hydroxylated monoclinic HfO2(-111), with 2.3 terminal OH and 2.3 bridging OH per nm², Br atom (in Br3Si; bonded to Si) of reacted SiBr4 (split into Br3Si (on Hf and O) and Br (on Hf)), coverage 0.76 per nm² by PBEsol ΔSCF on r2SCAN+rVV10 geometries (remark: its lab check passed, but had no case like this; other products may be lower) -> core-level Br 3d5/2 binding energy (from the vacuum level of the adsorbate-free surface, calibrated to one measured line) 73.92 eV
pristine bixbyite-type Y₂O₃(111), Br atom (bonded to 3 Y of the surface) of reacted HBr (split into Br (on Y) and H (on O)), surface concentration Γ = 0.52 nm⁻² by r2SCAN ΔSCF on r2SCAN+rVV10 geometries (remark: its lab check passed, but had no case like this; other products may be lower) -> core-level Br 3d5/2 binding energy (from the vacuum level of the adsorbate-free surface, calibrated to one measured line) 73.74 eV
SiO₂ over Si₃N₄, added Br atom (bonded to 1 Si at 2.20 Å; 3.1 Å into the amorphous Si3N4 from the interface) at a Si dangling bond (backed by three N) with added Br (charge 0; 2.6 Å into the amorphous Si3N4 from the interface) in a stack by HSE06 ΔSCF (remark: atoms' shifts narrowly missed their lab check; one small model of the interface) -> core-level Br 3d5/2 binding energy (from the valence band maximum of amorphous Si3N4, calibrated to one measured line) 68.27 eV